With HSE06 + transition-state theory with r²SCAN prefactors, we obtain for interstitial H in amorphous InGaZnO4 of low density (5.24 g/cm³) (168-atom sample no. 3) (remark: a learned potential made the glass; the activation energy is too high, to judge by measurements) a log10 of the defect's diffusivity in cm²/s (charge +1, at 100 °C) of -18.3, a log10 of the defect's diffusivity in cm²/s (charge +1, at 200 °C) of -15.0, a log10 of the defect's diffusivity in cm²/s (charge +1, at 300 °C) of -12.8 and a log10 of the defect's diffusivity in cm²/s (charge +1, at 400 °C) of -11.3.